DFT results

compound, symmetry, case, theory, remark, result
NbSe2Cl2, P-1, "Cl-site vacancy, atomic position 2i: 0.42, 0.85, 0.22", r2SCAN+rVV10 with HSE06 band edges, -, emission width at 300 K (electron capture at charge +1) 0.22 eV
GeAsSe, Pnna, As vacancy, HSE06, -, emission width at 300 K (electron capture at charge 0) 0.35 eV
Sr2TaN3, C2/c, Ti dopant on a Ta site, r2SCAN with HSE06 band edges, -, emission width at 300 K (electron capture at charge 0) 0.42 eV
In2(CN2)3, R-3c, interstitial In, r2SCAN with HSE06 band edges, further charges may be stable, emission width at 300 K (hole capture at charge +2) 0.63 eV